First-principles data

a learned potential, on slabs that it relaxed and DFT didn't predicts that orthorhombic Rb3In2Sb3 (Cmcm) has a mean surface energy of the equilibrium shape, from slabs that a learned potential relaxed and DFT didn't of 0.26 J/m², a share of the equilibrium shape on its main form of face, from slabs that a learned potential relaxed and DFT didn't of 45 %, a flatness of the equilibrium shape, from slabs that a learned potential relaxed and DFT didn't of 1.895, an elongation of the equilibrium shape, from slabs that a learned potential relaxed and DFT didn't of 1.13 and a sphericity of the equilibrium shape, from slabs that a learned potential relaxed and DFT didn't of 0.81.
r2SCAN meta-GGA predicts that cubic Au4Al (P213) has an energy of the cheapest swap of two unlike atoms of 0.71 eV.
r²SCAN+rVV10 predicts that monoclinic Cd2ZnTe3 (Cc) has a density of 5.77 g/cm³, an energy above competing phases of 4 meV/atom and a cohesive energy of 2.49 eV/atom.
r²SCAN+rVV10 predicts that interstitial Cl in Hg2ZnSe3 (Cc) (remark: with the framework broken) has a binding energy of one added Cl atom of -0.53 eV.
r²SCAN+U predicts that monoclinic Li2NiMnTi2O8 (C2/m) (remark: the crystal is unstable) has an energy to give off O2 of 2.01 eV per molecule.
r2SCAN meta-GGA predicts that orthorhombic Ba3BP3O12 (Ibca) has an elongation of the equilibrium shape of 1.83, a flatness of the equilibrium shape of 1.105, a share of the equilibrium shape on its main form of face of 42 %, a mean surface energy of the equilibrium shape of 0.42 J/m², a formation energy of a 5 nm particle of -2.907 eV per atom and a sphericity of the equilibrium shape of 0.77.
r2SCAN meta-GGA gives tetragonal Hf2In5 (P4/mbm) an energy of formation of -0.25 eV per atom.
r²SCAN+rVV10 gives rhombohedral SrBi2Te4 (R-3m) a volume of 35.9 Å³ per atom.
HSE06 hybrid DFT predicts that triclinic Gd3CuO6 (P-1) has a calculated band gap of 2.25 eV.
r2SCAN meta-GGA predicts that the (100) cubic Tb4GaS3 surface (Pm-3m) has an adsorption energy of whole NH3 in r2SCAN of -0.86 eV.
r2SCAN meta-GGA predicts that monoclinic Ag2HgSnSeS3 (Cm) has a density of 5.79 g/cm³, an energy above competing phases of 7 meV/atom and a cohesive energy of 2.89 eV/atom.
r²SCAN+rVV10 predicts that trigonal Gd2AsI2 (P-3m1) has an exfoliation energy of 14.5 meV/Å².
DFT-LDA predicts that SrMg5Ge2 (Immm) has a net moment of 0.00 μB per atom.
r2SCAN meta-GGA gives orthorhombic CaSiO3 (calcium metasilicate) (P212121) an energy of formation of -3.20 eV per atom. Measurements on CaSiO3 (phase not stated) find a formation enthalpy of -1584 kJ/mol (298 K).
r²SCANh predicts that BiTa3O9 (P21/m) has a calculated band gap of 4.16 eV.
r2SCAN meta-GGA gives the (011) orthorhombic Y3Ag3Ga8 surface (Immm) a surface energy of 1.08 J/m².
r2SCAN meta-GGA predicts that a dilute V solute in Hf6C2N3 (P-31m) has a heat of solution of V of 1.34 eV, a heat of solution of V at saturation of 1.48 eV and a change of volume by one atom of V of -6.1 Å³.
r2SCAN meta-GGA predicts that monoclinic CaFe5As3 (P21/m) has a net moment of 0.40 μB per atom.
r2SCAN meta-GGA gives the (100) surface of gamma-Nb4N3 (I4/mmm) a work function of 3.10 eV.
r2SCAN meta-GGA gives orthorhombic LaInO3 (Pnma) a net moment of 0.00 μB per atom.
r2SCAN meta-GGA predicts that hexagonal Sr2Pt7In12 (P-6) has a net moment of 0.00 μB per atom.
evGW0 gives orthorhombic Zn2GaO2N (Cmc21) a calculated band gap of 3.06 eV.
HSE06 hybrid DFT gives NaFeAs2O7 (P21/c) a calculated least direct gap of 4.17 eV, a density of 3.94 g/cm³ and an energy above competing phases of -11 meV/atom.
r2SCAN meta-GGA predicts that the (001) surface of Zr4TiN5 (I4/m) has an adsorption energy of F by r2SCAN of -2.501 eV.